r2SCAN meta-GGA gives a (010)-oriented surface of GeSi2O6 in No. 15 (11.1 Å slab) an average nearest-neighbor distance of 1.616 Å, a geometric slab thickness excluding atomic radii of 11.07 Å and a shortest nearest-neighbor distance of 1.481 Å.